r²SCAN run on carbon dangling bond back-bonded to three silicon atoms near the interface of SiO2 on the polar basal faces of 4H-SiC (model #3), 0.8 Å into the 4H-SiC from interface 2, the C face, (000-1), of 4H-SiC against SiO2, total charge 0, reaction: C• + H2 → C-H + H (remark: one path at one site in one model; only H's modes are counted; the same calculation in HSE06 missed its lab check) finished: change in forward barrier height due to zero-point energy, for hydrogen = -0.119 eV, zero-point energy of the transition state minus that of the reactant state, with deuterium = -0.084 eV, ZPE correction to the reverse activation energy (H) = -0.082 eV, ΔZPE of the reverse barrier with deuterium = -0.058 eV, zero-point energy of the products minus that of the reactants, with hydrogen = -0.036 eV, ZPE correction to ΔE_rxn with D in place of H = -0.026 eV
r2SCAN-D4//ωB97X-D3(BJ) run on gas-phase dissociative ionization e⁻ + SiH3(CH2SiMe3) → SiH3⁺ + CH2SiMe3 + 2 e⁻ (remark: not checked against measurements) finished: thermodynamic threshold (T = 0 K) = 11.78 eV